Simulation summary

amorphous HfO$_{2}$ with 6.7 OH/nm², reaction Hf(NMe2)4 → HfC8H24N4(H)* (in which the surface's O-H bond parts, with what it took from the surface in brackets; Hf(NMe2)4 = tetrakis(dimethylamido)hafnium) at a full inhibitor layer of phenylphosphonic acid (bound by PhPO3H2 + OH* → PC6H5O3* + H* + H2O; 3.3 per nm²), supercell area of 1.19 nm² by r2SCAN+rVV10 (remark: not checked against measurements; one patch of a glass that a learned potential made) → TS energy relative to separated reactants 0.19 eV, activation barrier relative to the adsorbed state 1.21 eV, ΔE, separated reactants → adsorbed products -0.49 eV
clean TiN(100), reaction InMe3 → InMe2* + Me* (InMe3 = trimethylindium) at a full inhibitor layer of butanethiol (bound by BuSH → C4H9S* + ½ H2; 5.6 per nm²), less one molecule per cell,, supercell area of 1.78 nm² by optB88-vdW//r2SCAN+rVV10 (remark: not checked against measurements; from a constrained structure, not a true saddle; the inhibitors move aside, over an unknown barrier; the reference layer relaxed to a lower form; the top may be a constrained point on the way into the layer) → TS energy relative to separated reactants 0.48 eV, TS energy on the inhibited surface relative to that on the uninhibited surface, each at its best site 1.15 eV
clean (0001) facet of Ru, reaction Hf(NMe2)4 → C8H23HfN4* + H* (by C-H scission; Hf(NMe2)4 = tetrakis(dimethylamido)hafnium) at a full inhibitor layer of 1-octanethiol (bound by OctSH → C8H17S* + ½ H2; 5.7 per nm²), supercell area of 1.57 nm² by r2SCAN+rVV10 (remark: not checked against measurements; a structure isn't fully relaxed; from a constrained structure, not a true saddle; the inhibitors move aside, over an unknown barrier) → TS energy relative to separated reactants 4.87 eV, activation barrier relative to the adsorbed state 5.37 eV, TS energy on the inhibited surface relative to that on the uninhibited surface, each at its best site 8.44 eV
clean (111) facet of Cu, reaction Ru(EtCp)2 → Ru(EtCp)* + EtCp* (Ru(EtCp)2 = bis(ethylcyclopentadienyl)ruthenium) at a full inhibitor layer of butyltrihydroxysilane (bound by Si(nBu)(OH)3 → SiC4H11O3* + ½ H2; 5.4 per nm²), less one molecule per cell,, supercell area of 1.48 nm² by optB88-vdW//r2SCAN+rVV10 (remark: not checked against measurements; a surface atom is drawn up, over an unknown barrier; from a constrained structure, not a true saddle; the inhibitors move aside, over an unknown barrier; the reference layer relaxed to a lower form) → TS energy relative to separated reactants 2.92 eV, activation barrier relative to the adsorbed state 3.69 eV
bare c-TaN(100) (distorted), reaction [C2H5O]* + HfCl4 → Cl* + [C2H5O]HfCl3 at a full inhibitor layer of ethanol (bound by EtOH → C2H5O* + ½ H2; 7.8 per nm²), less one molecule per cell,, supercell area of 1.54 nm² by r2SCAN+rVV10 (remark: not checked against measurements; a higher saddle may lie on the way; an unconfirmed saddle; the ideal slab's distortion is peculiar to this cell) → TS energy relative to separated reactants 2.06 eV
clean (110) facet of W, reaction Ru(EtCp)2 → C14H17Ru* + H* (by C-H scission; Ru(EtCp)2 = bis(ethylcyclopentadienyl)ruthenium) at a full inhibitor layer of aniline (bound by aniline → C6H6N* + ½ H2; 2.7 per nm²), supercell area of 1.48 nm² by optB88-vdW//r2SCAN+rVV10 (remark: not checked against measurements; the inhibitors move aside, over an unknown barrier) → TS energy relative to separated reactants 0.71 eV, activation barrier relative to the adsorbed state 1.89 eV, TS energy on the inhibited surface relative to that on the uninhibited surface, each at its best site 3.83 eV, ΔE, separated reactants → adsorbed products -0.29 eV
amorphous SiO$_{2}$ with 4.1 OH/nm², reaction O-H* + HfCp(NMe2)3 → O-Hf(C5H5)(NMe2)2* + HNMe2 (HfCp(NMe2)3 = (cyclopentadienyl)tris(dimethylamido)hafnium) at a full inhibitor layer of CF3COOH (bound by CF3COOH + OH* → C2O2F3* + H2O; 3.4 per nm²), less one molecule per cell,, supercell area of 1.45 nm² by rev-vdW-DF2//r2SCAN+rVV10 (remark: not checked against measurements; one patch of a glass that a learned potential made; the slab has a lower form) → TS energy relative to separated reactants -0.64 eV, TS energy on the inhibited surface relative to that on the uninhibited surface, each at its best site 0.82 eV, ΔE, separated reactants → adsorbed products -0.92 eV, reaction energy to the fully separated products, referenced to the separated reactants -0.75 eV